{"formula": "bixbyite In₂O₃", "sg": "No. 206", "case": "point defect Oᵢ, lowest formation energy configuration for each q", "xc": "r2SCAN", "remark": "the supercell may bias an open shell's anisotropy; not checked against measurements", "lowest principal value of the elastic dipole tensor for q = +1, E_F = E_VBM (positive = expansive) [eV]": 6.9, "P_2 (principal elastic dipole components ordered P_1 ≤ P_2 ≤ P_3, positive = expansive), q = +1, E_F = E_VBM [eV]": 8.8, "largest principal elastic dipole component, q = +1, Fermi level referenced to and set at the VBM (positive sign for lattice dilation) [eV]": 13.9}
{"formula": "GaInO₄Zn", "sg": "No. 10", "case": "Zn_Ga-Li_Zn associate, ordered cation arrangement, most stable geometry at each charge q", "xc": "HSE06", "remark": "the supercell may bias an open shell's anisotropy; not checked against measurements", "lowest principal value of the elastic dipole tensor for q = +1, E_F = E_VBM (positive = expansive) [eV]": 4.4, "P_2 (principal elastic dipole components ordered P_1 ≤ P_2 ≤ P_3, positive = expansive), q = +1, E_F = E_VBM [eV]": 4.9, "largest principal elastic dipole component, q = +1, Fermi level referenced to and set at the VBM (positive sign for lattice dilation) [eV]": 8.9}
{"formula": "N₂OSi₂", "sg": "No. 36", "case": "point defect Ni_Si, lowest formation energy configuration for each q", "xc": "r2SCAN", "remark": "the supercell may bias an open shell's anisotropy; not checked against measurements", "lowest principal value of the elastic dipole tensor for q = -2, E_F = E_VBM (positive = expansive) [eV]": 8.5, "P_2 (principal elastic dipole components ordered P_1 ≤ P_2 ≤ P_3, positive = expansive), q = -2, E_F = E_VBM [eV]": 11.6, "largest principal elastic dipole component, q = -2, Fermi level referenced to and set at the VBM (positive sign for lattice dilation) [eV]": 18.9}
{"formula": "HfO2", "sg": "Pca21", "case": "interstitial N, in the lowest form on its migration path", "xc": "r2SCAN", "remark": "depends on the cell's size; a rival form or path lies close; not checked against measurements", "lowest principal value of the elastic dipole tensor for q = -3, E_F = E_VBM (positive = expansive) [eV]": 4.7, "P_2 (principal elastic dipole components ordered P_1 ≤ P_2 ≤ P_3, positive = expansive), q = -3, E_F = E_VBM [eV]": 15.7, "largest principal elastic dipole component, q = -3, Fermi level referenced to and set at the VBM (positive sign for lattice dilation) [eV]": 26.9}
{"formula": "β-Ga2O3", "sg": "C2/m", "case": "Li on Ga's site next to interstitial Li, in its lowest form at each charge", "xc": "DD-r²SCAN", "remark": "not checked against measurements", "lowest principal value of the elastic dipole tensor for q = -1, E_F = E_VBM (positive = expansive) [eV]": 1.5, "P_2 (principal elastic dipole components ordered P_1 ≤ P_2 ≤ P_3, positive = expansive), q = -1, E_F = E_VBM [eV]": 7.6, "largest principal elastic dipole component, q = -1, Fermi level referenced to and set at the VBM (positive sign for lattice dilation) [eV]": 13.3}
{"formula": "hexagonal La₂O₃", "case": "Vac_La-F_O associate, lowest formation energy configuration for each q", "xc": "HSE06", "remark": "not checked against measurements", "lowest principal value of the elastic dipole tensor for q = -4, E_F = E_VBM (positive = expansive) [eV]": 7.7, "P_2 (principal elastic dipole components ordered P_1 ≤ P_2 ≤ P_3, positive = expansive), q = -4, E_F = E_VBM [eV]": 15.8, "largest principal elastic dipole component, q = -4, Fermi level referenced to and set at the VBM (positive sign for lattice dilation) [eV]": 17.0}
{"formula": "bromellite (BeO)", "case": "point defect Li_Be, lowest formation energy configuration for each q", "xc": "DD-r²SCAN", "remark": "not checked against measurements", "lowest principal value of the elastic dipole tensor for q = -1, E_F = E_VBM (positive = expansive) [eV]": 2.5, "P_2 (principal elastic dipole components ordered P_1 ≤ P_2 ≤ P_3, positive = expansive), q = -1, E_F = E_VBM [eV]": 9.9, "largest principal elastic dipole component, q = -1, Fermi level referenced to and set at the VBM (positive sign for lattice dilation) [eV]": 9.9}
{"formula": "wurtzite AlN", "sg": "P63mc", "case": "Hf on Al's site next to O on N's site, in its lowest form at each charge", "xc": "DD-r²SCAN", "remark": "not checked against measurements", "lowest eigenvalue of the elastic dipole tensor in charge state 0 (positive for lattice expansion) [eV]": 8.7, "intermediate eigenvalue of the elastic dipole tensor in charge state 0 (positive for lattice expansion) [eV]": 16.1, "elastic dipole tensor, max. principal value (q = 0, > 0 for expansion) [eV]": 24.4}
{"formula": "c-Si", "case": "Hᵢ-C_Si associate, lowest formation energy configuration for each q", "xc": "HSE06", "lowest principal value of the elastic dipole tensor for q = +1, E_F = E_VBM (positive = expansive) [eV]": -10.1, "P_2 (principal elastic dipole components ordered P_1 ≤ P_2 ≤ P_3, positive = expansive), q = +1, E_F = E_VBM [eV]": -10.1, "largest principal elastic dipole component, q = +1, Fermi level referenced to and set at the VBM (positive sign for lattice dilation) [eV]": 1.9}
{"formula": "hafnon (HfO₄Si)", "case": "point defect Mn_Hf, lowest formation energy configuration for each q", "xc": "DD-r²SCAN", "remark": "the supercell may bias an open shell's anisotropy; not checked against measurements", "lowest principal value of the elastic dipole tensor for q = -1, E_F = E_VBM (positive = expansive) [eV]": -10.3, "P_2 (principal elastic dipole components ordered P_1 ≤ P_2 ≤ P_3, positive = expansive), q = -1, E_F = E_VBM [eV]": -6.6, "largest principal elastic dipole component, q = -1, Fermi level referenced to and set at the VBM (positive sign for lattice dilation) [eV]": 3.2}
{"formula": "alpha-quartz O₂Si", "case": "point defect Vac_O, lowest formation energy configuration for each q", "xc": "HSE06", "remark": "not checked against measurements", "lowest eigenvalue of the elastic dipole tensor in charge state 0 (positive for lattice expansion) [eV]": -9.3, "intermediate eigenvalue of the elastic dipole tensor in charge state 0 (positive for lattice expansion) [eV]": 0.1, "elastic dipole tensor, max. principal value (q = 0, > 0 for expansion) [eV]": 2.3}
{"formula": "HfO₄Zr", "sg": "No. 7", "case": "point defect Ti_Hf, ordered alloy, ground-state structure in each charge state", "xc": "r2SCAN", "remark": "the supercell may bias an open shell's anisotropy; not checked against measurements", "lowest principal value of the elastic dipole tensor for q = -1, E_F = E_VBM (positive = expansive) [eV]": -3.4, "P_2 (principal elastic dipole components ordered P_1 ≤ P_2 ≤ P_3, positive = expansive), q = -1, E_F = E_VBM [eV]": 0.1, "largest principal elastic dipole component, q = -1, Fermi level referenced to and set at the VBM (positive sign for lattice dilation) [eV]": 0.6}
{"formula": "4H-CSi", "sg": "No. 186", "case": "point defect B_C, lowest formation energy configuration for each q", "xc": "DD-r²SCAN", "remark": "not checked against measurements", "lowest principal value of the elastic dipole tensor for q = +1, E_F = E_VBM (positive = expansive) [eV]": 5.1, "P_2 (principal elastic dipole components ordered P_1 ≤ P_2 ≤ P_3, positive = expansive), q = +1, E_F = E_VBM [eV]": 5.1, "largest principal elastic dipole component, q = +1, Fermi level referenced to and set at the VBM (positive sign for lattice dilation) [eV]": 10.4}
{"formula": "wurtzite GaN", "sg": "P63mc", "case": "K on Ga's site, in its lowest form at each charge", "xc": "HSE06", "remark": "the spin is unsure; not checked against measurements", "lowest eigenvalue of the elastic dipole tensor in charge state 0 (positive for lattice expansion) [eV]": 17.4, "intermediate eigenvalue of the elastic dipole tensor in charge state 0 (positive for lattice expansion) [eV]": 19.8, "elastic dipole tensor, max. principal value (q = 0, > 0 for expansion) [eV]": 19.8}
{"formula": "zinc-blende AsGa", "case": "point defect Asᵢ, lowest formation energy configuration for each q", "xc": "DD-r²SCAN", "lowest eigenvalue of the elastic dipole tensor in charge state 0 (positive for lattice expansion) [eV]": 6.4, "intermediate eigenvalue of the elastic dipole tensor in charge state 0 (positive for lattice expansion) [eV]": 12.3, "elastic dipole tensor, max. principal value (q = 0, > 0 for expansion) [eV]": 19.1}
{"formula": "bcc Nb", "case": "Vac_Nb-Ga_Nb associate, minimum-energy geometry along the jump path", "xc": "PBEsol", "remark": "this method missed its lab check", "lowest eigenvalue of the elastic dipole tensor (positive for lattice expansion) [eV]": -13.8, "intermediate principal elastic dipole component (sign convention: positive = expansive) [eV]": -13.8, "largest principal value of the elastic dipole tensor (positive for lattice expansion) [eV]": -10.5}